Computed values

| crystal | space group | system | method | remark | result | experimental value |
|---|---|---|---|---|---|---|
| trigonal ScGe2SbTe5 | No. 156 | +0.75% (0001) biaxial strain | rev-vdW-DF2 | - | hole mass (harmonic mean over directions) 0.136 m_e; energy relative to the unstrained cell 0.766 meV/atom; mean in-plane stress, positive in tension 0.594 GPa | - |
| alpha-LiH2N | No. 82 | - | r2SCAN | - | hole mass (harmonic mean over directions) 4.126 m_e | - |
| triclinic silicon(IV) oxide | No. 1 | -3.6% biaxial strain parallel to (001), zero out-of-plane strain | PBE | doubtful | hole mass (harmonic mean over directions) 4.537 m_e | - |
| cubic Cs2KInI6 | No. 225 | +2.4% (001) biaxial strain | r2SCAN | doubtful | hole mass (harmonic mean over directions) 1.299 m_e | - |
| Pb2Zn2S3Te | P3m1 | - | LAK | - | hole mass (harmonic mean over directions) 0.700 m_e | - |
| rhombohedral Ag3SbO3 | No. 161 | - | mBJ | - | hole mass (harmonic mean over directions) 1.538 m_e | - |
| trigonal CaCd3Zn2S6 | No. 156 | - | r2SCAN | - | hole mass (harmonic mean over directions) 0.624 m_e | - |
| 15R-ZnS | R3m | -3.6% uniaxial strain along [11-20], other dimensions held | PBE | - | hole mass (harmonic mean over directions) 0.438 m_e; energy relative to the unstrained cell 9.488 meV/atom; uniaxial stress, positive in tension -4.230 GPa | unstrained ZnS (phase not stated): hole mass = 0.58 m_e |